{"formula": "Zn3PtLa4", "sg": "P4/mmm", "case": "neutral Pt-site vacancy, 32-atom cell", "xc": "r²SCAN", "mean outward NN displacement Δr around the defect [Å]": 0.017, "largest host-atom relaxation distance [Å]": 0.053}
{"formula": "Pt5S4Se5Te", "sg": "P3m1", "xc": "SOGGA", "DOS within ~0.4 eV of EF [states/eV per atom]": 0.283}
{"formula": "Sn4AuAg2", "sg": "C2/m", "xc": "PBEsol", "V/N [A^3/atom]": 23}
{"formula": "GaZnMn2", "sg": "Fm-3m", "case": "(110)-oriented surface, 6.2 Å film", "xc": "PBEsol", "net spin moment [μB/atom]": 1.5}
{"formula": "Ba7Tl12Zn2S14", "sg": "P1", "case": "middle pair", "xc": "r2SCAN+rVV10", "defect–defect interaction energy (negative if attractive) [eV]": -0.471}
{"formula": "Cr2CoB2", "sg": "P4/mbm", "case": "(101) surface, 5.2 Å film", "xc": "HISS", "maximum local spin moment [μB]": 3.508}
{"formula": "Ni3CrS4", "sg": "P-43m", "xc": "PBEsol+DMFT", "maximum dynamically screened moment of a d shell in the paramagnetic state [μB]": 0.203, "maximum equal-time d-shell moment [μB]": 1.913}
{"formula": "BaCu2Sb2Se6", "sg": "P-1", "case": "As substituting for Se (next to 1 Cu and 2 Sb), 1 in 18", "xc": "r²SCAN", "lattice constant a [Å]": 6.150, "unit-cell edge length b [Å]": 7.404, "c [Å]": 8.688, "avg. dopant–NN distance (3 neighbors) [Å]": 2.572, "change in average atomic volume [%]": -0.717}
{"formula": "In2Ga2SSe3", "sg": "Pm", "case": "sheet, 1 layer", "xc": "r2SCAN+D3(BJ)", "theoretical direct gap Eg,dir [eV]": 2.200}
{"formula": "Nb8TaTi2", "sg": "C2/m", "case": "(001)-oriented surface, 12.3 Å film", "xc": "PBEsol", "E_vac − EF [eV]": 3.8}
{"formula": "alpha-As2Te3", "sg": "C2/m", "case": "Mn substituting for Te (site 3 of 3), 1 in 18", "xc": "rVV10", "remark": "doubtful: the moment doesn't fit the electron count, so bands are partly filled on this k-mesh", "net spin magnetisation per cell [μB]": 3.763, "maximum local spin moment [μB]": 3.690}
{"formula": "AlGaAsSb", "sg": "Cm", "xc": "HSE06", "theoretical energy gap [eV]": 0.0}
{"formula": "ZrSiGe", "sg": "Pm", "xc": "mBEEF", "DOS within ~0.4 eV of EF [states/eV per atom]": 0.284, "ΔH_mix relative to ZrSi2 (Cmcm) and ZrGe2 (Cmcm) [meV atom⁻¹]": 24.27}
{"formula": "AuV4SiC2", "sg": "P-6m2", "case": "(11-20)-oriented surface, 5.8 Å film", "xc": "PBEsol", "E_vac − EF [eV]": 4.1}
{"formula": "GaZnPdRh", "sg": "F-43m", "case": "(110)-oriented surface, 12.7 Å film", "xc": "HSE06", "theoretical energy gap [eV]": 0.0}
{"formula": "WV4", "sg": "R-3m", "xc": "PET-OMat-S (machine-learned potential)", "remark": "without LO-TO splitting", "highest-frequency Γ mode without LO–TO splitting [cm⁻¹]": 242}
{"formula": "HgZn4SeTe4", "sg": "R3m", "xc": "r²SCAN", "V/N [A^3/atom]": 29}
{"formula": "PtRh9Ir2", "sg": "P4/mmm", "case": "neutral Rh-site vacancy (site 4 of 4), 48-atom cell", "xc": "r²SCAN", "mean outward NN displacement Δr around the defect [Å]": -0.034, "largest host-atom relaxation distance [Å]": 0.057}
{"formula": "BeTlSbCl6", "sg": "P3", "case": "sheet, 2 layers", "xc": "r2SCAN+rVV10", "remark": "doubtful", "electron affinity (EA) [eV]": 1.7}
{"formula": "Y2Ge2Bi", "sg": "P4/mbm", "case": "neutral Y on the Bi site, 30-atom cell", "xc": "HSE06", "DOS within ~0.4 eV of EF [states/eV per atom]": 0.414}
{"formula": "CoTa2", "sg": "I4/mcm", "case": "substitutional Pb on the Ta site, 25% Pb", "xc": "r²SCAN", "lattice constant a [Å]": 6.157, "c [Å]": 5.093, "avg. dopant–NN distance (15 neighbors) [Å]": 3.032, "change in average atomic volume [%]": 5.144}
{"formula": "AlGa3Se4", "sg": "P6_3mc", "case": "neutral Se-site vacancy (site 2 of 4), 48-atom cell, from the pure elements", "xc": "rVV10", "formation energy [eV]": 3.3}
{"formula": "In3Ti5", "sg": "P6_3/mcm", "case": "substitutional Ga on the In site, 1 in 12", "xc": "HSE06", "DOS within ~0.4 eV of EF [states/eV per atom]": 0.730}
{"formula": "AuCu4", "sg": "C2/m", "case": "neutral Cu vacancy, 30-atom cell", "xc": "r²SCAN", "mean outward NN displacement Δr around the defect [Å]": -0.016, "largest host-atom relaxation distance [Å]": 0.100}